Computed values

formula & space group & system & functional & remark & highest-frequency Γ mode without LO–TO splitting [cm⁻¹] \\
\hline
Cu₄Hg₄As₃P & #107 & - & DFT-PBEsol & without LO-TO splitting & 291 \\
TaSi₂ & #63 & cell parameters taken from ZrSi₂ & DFT-r2SCAN & without LO-TO splitting & 352 \\
LiBeP & P4/nmm & - & DFT-PBEsol & without LO-TO splitting & 628 \\
Sn₂ZnHgSb₄ & #82 & sheared by +4.5% between the [110] and [001] axes & DFT-r2SCAN & without LO-TO splitting & 188 \\
SnSrNa₂I₆ & #146 & - & DFT-PBEsol & without LO-TO splitting & 145 \\
GaY₃Se₂ & #71 & (001) biaxial strain, ε_∥ = +2%, ε_⊥ = 0 & DFT-PBEsol & without LO-TO splitting & 201 \\
Fr5CuO2Te & P4/mmm & - & DFT-r2SCAN & without LO-TO splitting & 604 \\
Ti₂CdC & #160 & - & PET-OMat-S (machine-learned potential) & without LO-TO splitting & 645 \\
In₃BN₃P & #156 & (11-20) biaxial strain, ε_∥ = +2%, ε_⊥ = 0 & N12 & doubtful: the smearing may have much effect on the result; without LO-TO splitting & 889 \\
TiCdSeO₆ & #149 & cell parameters taken from CdTiTeO₆ & PET-OMAD-S+D3(BJ) (machine-learned potential) & without LO-TO splitting & 636 \\
Mg3Cd2ZnSe6 & P3m1 & - & DFT-r2SCAN & without LO-TO splitting & 320 \\
SnCdAs₂ & #115 & -1.2% (001) biaxial strain & DFT-r2SCAN & without LO-TO splitting & 230 \\